When P42/nmc tetragonal HfO₂, Y on 12.5% of cation sites, compensating O vacancies on 3.12% of O sites (-2% biaxial strain relative to the polar phase's (111) plane, lowest-energy orientation for this phase, one Hf₂₈Y₄O₆₂ SQS cell) is calculated with r²SCAN (remark: not checked against measurements; the tetragonal cell is distorted, and is tetragonal only on average), the average high-frequency dielectric constant ε_∞ is 4.61.